First-principles data

amorphous In-Ga-O with In:Ga = 3:1, O atom (bonded to 2 In and 1 Ga at 1.81 to 2.07 Å), quenched sample no. 3, free of defects / HSE06 on r²SCAN geometries (remark: such values missed their lab check; a learned potential made the glass) / quadrupole coupling C_Q of ¹⁷O 6.51 MHz
otherwise H-covered Si(001)-2×1, band of the antisymmetric Ge-H stretch of GeH3 bonded to Si (mixed with the antisymmetric Ge-H stretch of GeH3 bonded to Ge; 2 modes per cell) at the reacting site after the step Ge2H6(g) → GeH3* + GeH3* (at neighbouring atoms of two dimers in one row (bare Si and bare Ge)), 2.4 nm² cell / rev-vdW-DF2 (remark: the product may have lower forms) / harmonic wavenumber (intensity-weighted mean) 2064 cm-1
unterminated Ru(0001) versus AlN(0001) bearing three NH2 and one NH3 per four top-layer Al atoms (one on each atom), initial uptake of tricarbonyl(trimethylenemethane)ruthenium after the inhibitor 3-hexyne (100 Pa; a full layer wherever it stays), at 10 Pa precursor / transition-state theory on rev-vdW-DF2//r²SCAN+rVV10 (no better than guessing on published processes) (remark: this method missed its lab check on sticking probabilities; first steps on ideal surfaces, not a film's selectivity; this approach missed its lab check on selectivity; uptake on AlN may be too low; uptake on Ru(0001) is rough) / log10 of the uptake rate on Ru(0001) over that on AlN (150 °C) -4.7 / log10 of the uptake rate on Ru(0001) over that on AlN (250 °C) -4.1 / log10 of the uptake rate on Ru(0001) over that on AlN (350 °C) -3.6
diamond (C), substitutional Ti (TiC), charge -1, spin 1/2, about D2d symmetry, nucleus: C with 4 C at 1.54 to 1.56 Å, 2.95 Å from the atom with the most spin, mean of 8 alike / r²SCAN on HSE06 geometries (remark: in a test radical the isotropic part was over 25% off the all-electron value) / isotropic ¹³C hyperfine coupling a 4.61 MHz / axial ¹³C hyperfine coupling b (A∥ = a + 2b) 0.58 MHz
amorphous Ga-Zn oxide (Ga:Zn = 2:1), Ga atom (bonded to 4 O; 2.62 Å from the defect) at interstitial H (charge -1; as a hydroxyl; nearest metals Ga at 2.4 Å, Ga at 2.4 Å, Ga at 2.5 Å, Ga at 2.5 Å and Ga at 2.6 Å) / r²SCAN (remark: such values missed their lab check; a learned potential made the glass; metals trap two of the electrons, and in HSE06 such forms are almost never as stable as charge +1) / quadrupole coupling C_Q of ⁷¹Ga -14.7 MHz / field-gradient asymmetry η 0.65
pristine Co(0001), C atom (in C5H5Mg; bonded to H, 2 C and Mg; one of 5 alike) of reacted MgCp2 (split into C5H5Mg (on Co) and C5H5 (on Co)), 1.19 nm⁻² coverage / r²SCAN ΔSCF on r²SCAN+rVV10 geometries (remark: its lab check passed, but had no case like this; other products may be lower; the hole is probably overscreened in this small cell; a charge-transfer final state, so the main line may lie higher) / core-level C 1s binding energy (from the Fermi level, calibrated to one measured line) 284.57 eV
gas-phase reaction IrCp(C2Me2)(CO) → IrCp(C2Me2) + CO, C2Me2: 2-butyne / CCSD(T)//PBE0-D3(BJ) (remark: not checked against measurements) / bond dissociation enthalpy at 298 K 102.4 kJ/mol
the gas-phase dissociative ionization e⁻ + ReO2F2 → ReO2F + F⁺ + 2 e⁻ / B2GP-PLYP-D3(BJ)//ωB97X-D3(BJ) (remark: not checked against measurements) / thermochemical threshold energy at 0 K 21.53 eV
gas-phase reaction SiH2I2 + NH3 → SiHI2(NH2) + H2 / PBE0-D3(BJ) / reaction enthalpy at 298 K -47.0 kJ/mol / reaction entropy at 298 K and 1 bar -16 J/(mol K)
tetragonal ZrO2:Ca,W (P42/nmc, 6.25% Ca and 6.25% W relative to all cations), fully relaxed Zr28Ca2W2O64 supercell, one special quasi-random structure / DFT-LDA (remark: not checked against measurements) / mean optical permittivity 5.58
gas-phase reaction AlMe(OMe)2 → AlMe(OMe) + OMe / ωB97M-V//PBE0-D3(BJ) (remark: not checked against measurements) / bond dissociation enthalpy at 298 K 481.1 kJ/mol / Gibbs energy of reaction at 298 K and 1 bar 433 kJ/mol / Gibbs energy of reaction at 500 K and 1 bar 398 kJ/mol / Gibbs energy of reaction at 700 K and 1 bar 363 kJ/mol
gaseous SnMe2(NC4H8), name: dimethyl(pyrrolidino)tin / ωB97M-V//ωB97X-D3(BJ) (remark: not checked against measurements) / adiabatic ionization energy 5.91 eV
two-atom system of uncharged Se and Bi in free space, energy: CM frame, scattering: classical, potential: repulsive part, state: lowest found / scalar-relativistic MP2 (remark: not checked against measurements) / momentum-transfer cross section (at 100 eV) 5.30 Å² / momentum-transfer cross section (at 300 eV) 3.40 Å²
amorphous-phase InGaZnO4, O atom (bonded to 4 In; 2.58 Å from the defect) at interstitial H (charge +1; as a hydroxyl; nearest metals In at 2.4 Å, In at 2.7 Å, Zn at 2.8 Å, Ga at 2.8 Å and In at 2.9 Å) / LAK on r²SCAN geometries (remark: such values missed their lab check; a learned potential made the glass) / quadrupole coupling C_Q of ¹⁷O -2.05 MHz
amorphous SiOCN with 11% H (modelled as Si40O40N18C10H14), one Xe atom, at one cell's bottleneck, in a ring of 11 Si, 2 C, 2 N and 7 O atoms, centred 2.32 Å from the nearest atom of the undisturbed glass, closest contact Xe to H 2.56 Å / PBE0-D3(BJ) on r²SCAN+rVV10 geometries (remark: not checked against measurements; the glass is a bond-switching model) / barrier to permeation (highest point of the easiest path through the glass, relative to the free gas) 0.92 eV / barrier to diffusion (highest point of the easiest path through the glass, relative to the lowest site) 1.38 eV
(110) slab in vacuum with 10 cation layers cleaved from bulk rock-salt MgO (space group Fm-3m), 2×2 supercell, 2 HCl adsorbed on each surface per 50 Å² cell / r²SCAN+rVV10 (remark: not checked against measurements) / surface energy (mean of both faces, relative to the crystal and free HCl at 0 K) 0.66 J/m² / energy relative to the bulk rock salt (Fm-3m) phase and free HCl at 0 K 102.7 meV per cation / energy change from the bare film (per HCl taken up, negative if favorable) -3.157 eV
a-Al2O3 with an OH site density of 7.2 sites/nm², reaction O-H* + Si(nBu)(OH)3 → O-Si(nBu)(OH)2* + H2O (Si(nBu)(OH)3 = butyltrihydroxysilane), in-plane cell area 1.11 nm², pressure of the gas 10 Pa / transition-state theory on optB88-vdW//r²SCAN+rVV10 (remark: r2SCAN+rVV10 missed its lab check on sticking probabilities; a lower path may exist; one patch of a glass that a learned potential made; the saddle covers only part of the step; the slab has a lower form; with estimated vibrations) / log10 of the net rate per site in s⁻¹, ignoring competing reactions (150 °C) -1.7 / log10 of the net rate per site in s⁻¹, ignoring competing reactions (250 °C) 0.9 / log10 of the net rate per site in s⁻¹, ignoring competing reactions (350 °C) 2.1 / log10 of the net rate per site in s⁻¹, ignoring competing reactions (450 °C) 1.2
pristine Ir(111), C atom (in C9H17N2Zr; bonded to 3 H and N; one of 4 alike) of reacted ZrCp(NMe2)3 (split into C9H17N2Zr (on Ir) and C2H6N (on Ir)), 0.98 nm⁻² coverage / r²SCAN+rVV10 (remark: other products may be lower) / shortest bond length C-H 1.09 Å / longest bond length C-H 1.11 Å / bond length C-N 1.47 Å / height above the adsorbate-free surface's top heavy atom 2.8 Å
gaseous SCl, name: sulfur monochloride / CCSD(T)//ωB97X-D3(BJ) / adiabatic ionization energy 9.59 eV / adiabatic electron affinity 2.49 eV
the Σ11 (441)/(-2-25)[1-10] asymmetric tilt grain boundary in bcc W / PBEsol + Landauer transport (remark: the same calculation in r2SCAN missed its lab check) / specific resistance 1.60 fΩ m² / mean electron reflection probability (incident from the (441) grain) 58.7 % / mean electron reflection probability (incident from the (-2-25) grain) 60.1 % / Landauer conductance per area 0.3705 ×10¹⁵ S/m²
a-SiO2 with an OH site density of 4.1 sites/nm², Mo(CO)6 adsorbed on a full inhibitor layer of (dimethylamino)trimethylsilane (bound by SiMe3(NMe2) + H* → SiC3H9* + C2H7N; 2.8 per nm²), less one molecule per cell,, 1.45 nm² surface unit cell / transition-state theory on ωB97M-V//r²SCAN+rVV10 (remark: not checked against measurements; one patch of a glass that a learned potential made; the slab has a lower form; with estimated vibrations) / Arrhenius activation energy of molecular desorption (250 °C) 0.55 eV / log10 of the rate constant of molecular desorption in s⁻¹ (150 °C) 9.9 / log10 of the rate constant of molecular desorption in s⁻¹ (250 °C) 11.1 / log10 of the rate constant of molecular desorption in s⁻¹ (350 °C) 12.0
H2O adsorbed on bare W-terminated WC(0001), non-dissociative adsorption, θ = 1.14 nm⁻² / vdW-DF2 / shortest bond from adsorbate O to surface W 2.40 Å
In in place of one Mo atom in the top plane of the Mo(110) surface / BEEF-vdW on rescaled rev-vdW-DF2 geometries (remark: the same calculation in rev-vdW-DF2 missed its lab check on pure metals) / substitution energy (In taken from gaseous InH3 minus 3/2 H2, Mo returned to solid Mo) -3.11 eV / segregation energy (from the like site 4.4 Å deep, negative if this site is favored) -2.15 eV
reaction Ru(EtCp)(dmpd)* + O* → Ru(CH3C(CH)CHC(CH2)CH3)(EtCp)* + OH* on Ru(0001), dmpd: 2,4-dimethylpentadienyl / r²SCAN+rVV10//rev-vdW-DF2 (remark: this method puts whole depositions too far uphill; an adsorbed state has a lower form, perhaps behind a barrier) / reaction energy (each species adsorbed separately) -2.30 eV